DFT results

compound	space group	functional	remark	result
MgGa₂Se₂S₂	R-3m, no. 166	r2SCAN with spin–orbit coupling	-	undoped conductivity σ along lattice vector a divided by scattering time τ at 900 K 0.00015 ×10¹⁸ per Ω m s; undoped electrical conductivity over relaxation time along the c axis at 900 K 5.2e-05 ×10¹⁸ per Ω m s
Nb₄AlC₃	P6₃/mmc, no. 194	r2SCAN with spin–orbit coupling	The undoped crystal's own electrons and holes change the coefficient by 10 μV/K or more up to 10²¹ per cm³ at 300 K, up to 10²¹ at 600 K and up to 10²¹ at 900 K, and the second set's often at heavier doping and lower temperature too. Those values, of which some even have their sign reversed, hang on the overlap, and on giving electrons and holes the same relaxation time. r2SCAN can close a real gap. HSE06 gives these bands no gap	undoped electrical conductivity over relaxation time along the c axis at 300 K 85 ×10¹⁸ per Ω m s; undoped electrical conductivity over relaxation time along the c axis at 600 K 85 ×10¹⁸ per Ω m s; undoped electrical conductivity over relaxation time along the c axis at 900 K 86 ×10¹⁸ per Ω m s
YP₅	P2₁/m, no. 11	HSE06 with spin–orbit coupling	-	ratio of electrical conductivity to relaxation time at 300 K without doping 1.8e-06 ×10¹⁸ per Ω m s
LaCuOTe	P4/nmm, no. 129	HSE06 with spin–orbit coupling	-	undoped conductivity σ along lattice vector a divided by scattering time τ at 900 K 2.7e-05 ×10¹⁸ per Ω m s; undoped electrical conductivity over relaxation time along the c axis at 900 K 1e-05 ×10¹⁸ per Ω m s
AgCuS	Pnma, no. 62	r2SCAN with spin–orbit coupling	The undoped crystal's own electrons and holes change the coefficient by 10 μV/K or more up to 10¹⁸ per cm³ at 600 K and up to 10¹⁹ at 900 K, and the second set's often at heavier doping and lower temperature too. Those values, of which some even have their sign reversed, hang on the gap, and on giving electrons and holes the same relaxation time. r2SCAN usually makes a gap too narrow	undoped conductivity σ along lattice vector a divided by scattering time τ at 300 K 5.1e-06 ×10¹⁸ per Ω m s; undoped electrical conductivity over relaxation time along the b axis at 300 K 1.4e-05 ×10¹⁸ per Ω m s
CdZn₄Te₅	P3m1, no. 156	HSE06 with spin–orbit coupling	-	undoped electrical conductivity over relaxation time along the c axis at 900 K 7.7e-05 ×10¹⁸ per Ω m s
Ba₂Ca₂Sb₂S	I4/mmm, no. 139	r2SCAN with spin–orbit coupling	The undoped crystal's own electrons and holes change the coefficient by 10 μV/K or more up to 10¹⁸ per cm³ at 900 K, and the second set's often at heavier doping and lower temperature too. Those values hang on the gap, and on giving electrons and holes the same relaxation time. r2SCAN usually makes a gap too narrow. HSE06 gives these bands a gap of 0.88 eV	ratio of electrical conductivity to relaxation time at 300 K without doping 1.9e-06 ×10¹⁸ per Ω m s
SrMg5Sb4	P-3m1	r2SCAN with spin–orbit coupling	The undoped crystal's own electrons and holes change the coefficient by 10 μV/K or more up to 10¹⁸ per cm³ at 600 K and up to 10¹⁹ at 900 K, and the second set's often at heavier doping and lower temperature too. Those values hang on the gap, and on giving electrons and holes the same relaxation time. r2SCAN usually makes a gap too narrow. HSE06 gives these bands a gap of 0.71 eV	ratio of electrical conductivity to relaxation time at 300 K without doping 6.6e-06 ×10¹⁸ per Ω m s
MgAl2Se4	R-3m	HSE06 with spin–orbit coupling	-	ratio of electrical conductivity to relaxation time at 900 K without doping 2.9e-05 ×10¹⁸ per Ω m s
MgZn₄O₅	P3m1, no. 156	r2SCAN with spin–orbit coupling	-	undoped electrical conductivity over relaxation time along the c axis at 900 K 0.00020 ×10¹⁸ per Ω m s
AgCu(BF4)2	P-3m1	r2SCAN with spin–orbit coupling	The undoped crystal's own electrons and holes change the coefficient by 10 μV/K or more up to 10¹⁹ per cm³ at 600 K and up to 10²⁰ at 900 K, and the second set's often at heavier doping and lower temperature too. Those values, of which some even have their sign reversed, hang on the gap, and on giving electrons and holes the same relaxation time. r2SCAN usually makes a gap too narrow. HSE06 gives these bands a gap of 3.28 eV; The holes are so heavy that they may hop rather than move in bands, which the calculation assumes	ratio of electrical conductivity to relaxation time at 600 K without doping 0.00064 ×10¹⁸ per Ω m s
Ba₂Sc₂O₅	P4/mmm, no. 123	r2SCAN with spin–orbit coupling	-	ratio of electrical conductivity to relaxation time at 900 K without doping 5e-05 ×10¹⁸ per Ω m s
Cd₅OS₄	I-4m2, no. 119	r2SCAN with spin–orbit coupling	The undoped crystal's own electrons and holes change the coefficient by 10 μV/K or more up to 10¹⁸ per cm³ at 900 K, and the second set's often at heavier doping and lower temperature too. Those values hang on the gap, and on giving electrons and holes the same relaxation time. r2SCAN usually makes a gap too narrow. HSE06 gives these bands a gap of 1.73 eV	ratio of electrical conductivity to relaxation time at 600 K without doping 0.00011 ×10¹⁸ per Ω m s
Ba₄Si₂Te₅Se₃	P1, no. 1	HSE06 with spin–orbit coupling	-	ratio of electrical conductivity to relaxation time at 900 K without doping 2.1e-05 ×10¹⁸ per Ω m s
LaScS₃	Pnma, no. 62	r2SCAN with spin–orbit coupling	-	ratio of electrical conductivity to relaxation time at 900 K without doping 2e-05 ×10¹⁸ per Ω m s
Ba₂MgUO₆	Fm-3m, no. 225	r2SCAN with spin–orbit coupling	The undoped crystal's own electrons and holes change the coefficient by 10 μV/K or more up to 10¹⁸ per cm³ at 900 K, and the second set's often at heavier doping and lower temperature too. Those values hang on the gap, and on giving electrons and holes the same relaxation time. r2SCAN usually makes a gap too narrow. HSE06 gives these bands a gap of 3.63 eV; The electrons are so heavy that they may hop rather than move in bands, which the calculation assumes	ratio of electrical conductivity to relaxation time at 900 K without doping 8.2e-05 ×10¹⁸ per Ω m s